First-principles data

r2SCAN+SOC predicts that orthorhombic C3 Si2 Sn3 (Fmm2, No. 42) (keeping the Ge₃Si₂C₃ lattice) has a density of states within about 0.2 eV of the Fermi level of 0.072 states/eV per atom.
r2SCAN meta-GGA predicts that trigonal O2 Sc2 Te1 (P3̄m1, No. 164) has a density of states within about 0.2 eV of the Fermi level of 0.058 states/eV per atom.
SCAN+rVV10 predicts that tetragonal Al-Zr compound AlZr (P4/nmm, No. 129) (keeping the MgZr lattice) has a density of states within about 0.2 eV of the Fermi level of 0.792 states/eV per atom and a mean Fermi velocity of 3.143 10⁵ m/s.
HSE06 hybrid DFT gives tetragonal platinum nickel germanide PtNi₃Ge₂ (P4mm, No. 99) a density of states within about 0.2 eV of the Fermi level of 0.155 states/eV per atom.
HSE06 hybrid DFT gives TiMoCN (P4mm) (on the lattice of TiNbCN) a density of states within about 0.2 eV of the Fermi level of 0.448 states/eV per atom.
TASK predicts that hexagonal Se2 Te2 Ti1 W1 (P6̄m2, No. 187) (keeping the NbWSe₂Te₂ lattice) has a density of states within about 0.2 eV of the Fermi level of 0.228 states/eV per atom.
AM05 predicts that δ-AuSn (P6₃/mmc, No. 194) has a density of states within about 0.2 eV of the Fermi level of 0.327 states/eV per atom and a mean Fermi velocity of 11.45 10⁵ m/s.
DFT (PBEsol) predicts that TaCo2Al (P4/mmm) has a density of states within about 0.2 eV of the Fermi level of 0.720 states/eV per atom, a mean Fermi velocity of 3.682 10⁵ m/s, a shear modulus (Hill average) of 101.0 GPa, a Young's modulus (Hill average) of 262.2 GPa, an elastic constant C11 of 336.1 GPa and an elastic constant C12 of 152.7 GPa.
rev-vdW-DF2 predicts that orthorhombic Ni-Sn compound Ni₅Sn (Cmmm, No. 65) has a density of states within about 0.2 eV of the Fermi level of 1.415 states/eV per atom and a largest spin moment on one atom of 0.024 μB.
DFT-LDA gives cubic Cu-Ir-Ga compound CuIrGa₂ (Fm3̄m, No. 225) a density of states within about 0.2 eV of the Fermi level of 0.394 states/eV per atom, a mean Fermi velocity of 7.915 10⁵ m/s, an elastic constant C11 of 191.0 GPa, an elastic constant C12 of 199.4 GPa and an elastic constant C44 of 56.72 GPa.
DFT (PBEsol) predicts that trigonal B1 Ga1 N1 Sb1 (P3m1, No. 156) (+3.6% isotropic strain within the (0001) plane) has a density of states within about 0.2 eV of the Fermi level of 0.148 states/eV per atom, a Drude plasma energy (mean over directions) of 2.653 eV, a Drude plasma energy (in the basal plane) of 2.988 eV, a resistivity times mean free path, ρλ (mean over directions) of 38.81 10⁻¹⁶ Ω m², a resistivity times mean free path, ρλ (in the basal plane) of 31.00 10⁻¹⁶ Ω m² and an energy relative to the unstrained cell of 30.32 meV/atom.
r2SCAN meta-GGA predicts that rhombohedral Zr-V-Cr compound Zr₂V₃Cr (R3̄m, No. 166) has a density of states within about 0.2 eV of the Fermi level of 1.234 states/eV per atom.
DFT-LDA gives ε1-Cu₃Ge (Pmmn, No. 59) (+1.5% isotropic strain within the (001) plane) a density of states within about 0.2 eV of the Fermi level of 0.263 states/eV per atom.
HSE06 hybrid DFT gives tetragonal Hf-W-Pd compound Hf₂WPd (P4/mmm, No. 123) (+3% [110] uniaxial strain) a density of states within about 0.2 eV of the Fermi level of 0.557 states/eV per atom, a mean Fermi velocity of 5.174 10⁵ m/s, an energy relative to the unstrained cell of 9.398 meV/atom and a uniaxial stress, positive in tension of 5.765 GPa.
DFT (PBEsol) predicts that cubic C3 Ge1 Si4 (P4̄3m, No. 215) (+1% equibiaxial strain in (001), other strain components zero) has a density of states within about 0.2 eV of the Fermi level of 0.137 states/eV per atom, an energy relative to the unstrained cell of 2.771 meV/atom and a mean in-plane stress, positive in tension of 3.650 GPa.
r2SCAN+SOC predicts that orthorhombic zinc yttrium nitride ZnY₃N (Pmmm, No. 47) has a density of states within about 0.2 eV of the Fermi level of 0.629 states/eV per atom.